Calculations on the band of the Si-O stretch of OH bonded to Si (mixed with the motion of the slab's own bonds; the higher in wavenumber of 2 such; one mode per cell) at the reacting site before the step O-HfCl3* + H2O2 → O-HfCl2(OOH)* + HCl (earlier: HfCl4 binds at O-H and loses Cl as HCl) on (101) surface of α-cristobalite SiO2 with 4.9 Q³ silanols/nm² (computational cell 1.6 nm² in area) with r²SCAN+rVV10 (remark: such values missed their lab check in r2SCAN+rVV10) yield a harmonic vibrational frequency of 988 cm⁻¹ and a harmonic frequency with H replaced by D of 963 cm⁻¹.
With HSE06 on r²SCAN+rVV10 geometries, we obtain for polar orthorhombic HfO2 (space group Pca2_1) with 3.12% of the cations replaced by Sr and 3.12% by W (σ = 0, Hf30SrWO64 SQS (one configuration), homogeneous P reversal through P4_2/nmc) (remark: the tetragonal structure is distorted) a calculated band gap (at the transition state) of 4.35 eV.
With r²SCAN-D4//ωB97X-D3(BJ), we obtain for the protonolysis channel of the gas-phase Sn(CH3)4 + CH3C(O)OH reaction leading to Sn(CH3C(O)O)(CH3)3 + CH4 an enthalpy of reaction at 298 K of -99.0 kJ mol⁻¹.
With PBEsol on r²SCAN geometries, we obtain for Ti interstitial in a-HfSiO4 (q = +2, midgap Fermi level, mean over the most stable site in each supercell) (remark: not checked against measurements; a learned potential made the glass; this method may prefer other sites) a heat of solution relative to bulk Ti of -1.00 eV and a solution energy referenced to the isolated Ti atom of -6.83 eV.
Calculations on an ordered monolayer of the alkyne C12H5F17 (C-H* + R-C≡CH → C-CH=CHR*, R = 1H,1H,2H,2H-perfluorodecyl) on H-saturated diamond(111) with a single H bonded to each surface C atom (surface density 3.04 molecules per nm², 1 in each cell) with r²SCAN+rVV10 on rev-vdW-DF2 geometries (remark: this kind of calculation missed its lab check; such changes were mostly too negative) yield a ΔΦ (vacuum level shift, no band bending) of 0.57 eV.
Calculations on the reaction CH3OH* → CH3* + OH* on Ru(10-15) precovered with 1.2 dmbd per nm² (1.69 nm² cell, dmbd: 2,3-dimethylbutadiene) with harmonic transition-state theory on rev-vdW-DF2 (remark: this method missed its lab check on clean surfaces' barriers) yield a log10 kf(200 °C) in s⁻¹ of 0.6, a log10 kf(300 °C) in s⁻¹ of 2.8, a log10 kf(400 °C) in s⁻¹ of 4.3, a log10(k_rev/s⁻¹) at 300 °C, per site at unit coverages of -11.1 and a log10(reaction probability per collision from the gas) at 300 °C, site blocking by the layer ignored of -5.4.
Calculations on the reaction Si2H6* + Cl* → SiH3SiH2* + HCl* on Ru/Si-terminated CsCl-type RuSi(110) precovered with 7.2 Cl per nm² (0.97 nm² cell) with RPBE//rev-vdW-DF2 (remark: the surface itself rearranges; the layer rearranges into a higher form than its reference, and a lower one may exist; the barrier may be far too high, as the path may not begin at the reactant's lowest pose) yield an Ea relative to separately adsorbed reactants of 1.37 eV.
With PBEsol on HSE06 geometries, we obtain for the Zr_Hf–O_i pair in ferroelectric orthorhombic hafnium dioxide (charge +1, spin 1/2, about C1 symmetry, nucleus: Hf with 7 O at 2.03 to 2.25 Å, 4.56 Å from the atom with the most spin) (remark: this charge is never the stable one; the electron may be partly the host's own) a spin density integrated over the atom's Voronoi cell of 0.003 electrons.
With DFT-r2SCAN, we obtain for the B_Al–Be_Al pair in AlN (aluminium nitride) (charge 0, C1 symmetry, local vibrational mode: the only one, in a phonon gap) (remark: its lab check passed, but had no case like this) an isotopic shift Δν in the harmonic approximation (¹⁰B relative to ¹¹B at the B atom of the defect) of 4.9 cm⁻¹.
With LAK ΔSCF on r²SCAN geometries, we obtain for an O atom (neighbours In at 2.11 Å (which has 6 O), In at 2.11 Å (5 O), In at 2.20 Å (6 O)) in amorphous indium-zinc oxide (2:1 In:Zn) (quenched, defect-free, sample ID 4) (remark: not checked against measurements; a learned potential made the glass) an O 1s XPS binding energy shift vs. the mean over O atoms in the defect-free film of 0.05 eV.
With BEEF-vdW on rescaled rev-vdW-DF2 geometries, we obtain for N absorbed interstitially just under the Sc-terminated ScSi(010) surface (axes c < a < b, the most weakly bound atom of an adsorbed layer of 5.2 N atoms/nm² (3 per cell), with the others left on the surface, most stable site up to 2.15 Å deep) (remark: the same calculation in rev-vdW-DF2 missed its lab check on pure metals) an energy difference ΔE with respect to N at the surface adsorption site of 0.60 eV.
Calculations on an In atom (bonded to 5 O at 2.06 to 2.22 Å) in non-crystalline In–Ga–Zn oxide with [In]:[Ga]:[Zn] = 2:3:1 (quenched, defect-free, sample ID 4) with r²SCAN with semicore states (remark: such values missed their lab check, which had only other elements; a learned potential made the glass; the sign means little, as η is near 1) yield a ¹¹⁵In quadrupole coupling C_Q (eQV_zz/h) of 154 MHz.
Calculations on the aqueous oxidation of the Si-Si bond of SiH2(OH)-SiH3 (a cluster model of silicon) by H2O2 with HCl (3 further explicit waters, etchant at 1 mol/L, its parts already together, multistep oxidation) with ωB97M-V/SMD//B3LYP-D4 (remark: this method missed its lab check) yield a reactant-complex free energy at 25 °C, referenced to the free reactants of 19.9 kJ mol⁻¹, a free energy of TS1 (Si–O formation with H transfer) relative to the isolated reactants at 25 °C of 36.5 kJ mol⁻¹, a Gibbs free energy of the first intermediate (adduct) relative to the separated reactants at 25 °C of 35.3 kJ mol⁻¹, a Gibbs energy ΔG of the 2nd intermediate (addition complex) relative to the infinitely separated reactants at 25 °C of 41.5 kJ mol⁻¹, a Gibbs energy of the third transition state relative to the separated reactants (2 Si-O bonds form, Si-Si breaks, O-O breaks and H transfer, 25 °C) of 93.2 kJ/mol and a free energy of the product complex with respect to the isolated reactants at 25 °C of -531.0 kJ mol⁻¹.
Calculations on the reaction Co(iPr-amd)2* → Co(CH3CH(CH2)NC(CH3)NCH(CH3)CH3)(iPr-amd)* + H* on Co/Si-terminated CoSi(100) precovered with 0.6 iPr-amd per nm² (1.56 nm² cell, iPr-amd: N,N'-diisopropylacetamidinate) with RPBE//rev-vdW-DF2 (remark: the barrier may be far too high, as the path may not begin at the reactant's lowest pose; may be bound too weakly, as this method favours another spin) yield an apparent activation barrier, referenced to the gas-phase reactant of 3.91 eV.
Calculations on ZrO2:(V,N) in the polar Pca2₁ phase, 3.12% cation-site V and 1.56% anion-site N (stress-free, Zr31VO63N SQS supercell, one configuration) with DFT-r2SCAN (remark: not checked against measurements) yield a cell parameter a of 5.297 Å, a b-axis length of 5.064 Å and a c-axis length of 5.093 Å.
With r²SCAN+rVV10 on rev-vdW-DF2 geometries, we obtain for an ordered monolayer of the carboxylic acid C12H25NO2 (R-COOH → RCOO* + H*, R = 11-aminoundecyl, H* on a surface anion) on bare monoclinic WO3(001) (remark: not checked against measurements; a small difference, which magnifies errors; at one density or more, protons moved, so the layer isn't quite the equation's product) a grafting energy per additional molecule between grafting densities of 1.84 and 3.69 nm⁻² (negative = favourable) of -2.4 eV.